Simulation summary

strontium magnesium fluoride (SrMgF4) [Cmc21], -2% (001) biaxial strain by PBE => longest distance from Sr to its first shell of neighbours 2.987 Å, strain normal to the (001) plane 2.047 %
strontium titanium lead oxide Sr2TiPbO6 [Amm2], at 6 GPa by PBE => longest distance from Sr to its first shell of neighbours 2.923 Å, change in volume -5.666 %
ordered SrCuSi0.5Ge0.5 [Pmm2], -2% (001) biaxial strain by PBEsol => longest distance from Sr to its first shell of neighbours 3.380 Å, strain normal to the (001) plane 1.915 %
SZO (SrZrO3) [Cmcm], -1.5% (001) biaxial strain by PBEsol => longest distance from Sr to its first shell of neighbours 3.022 Å, strain normal to the (001) plane 1.258 %
strontium calcium silicide SrCaSi [Pnma] by r2SCAN => longest distance from Sr to its first shell of neighbours 3.810 Å
Sr2Ca2As2O [Cmm2], -2% biaxial strain in the (100) plane by r2SCAN => longest distance from Sr to its first shell of neighbours 2.697 Å, strain normal to the (100) plane 1.204 %
SrAl2TiO6 [Imm2], -3% biaxial strain in the (010) plane by PBE => longest distance from Sr to its first shell of neighbours 2.446 Å, strain normal to the (010) plane 3.657 %
SrHgPBr [Pmm2], [001] axis strained uniaxially by +1% by PBE => longest distance from Sr to its first shell of neighbours 3.251 Å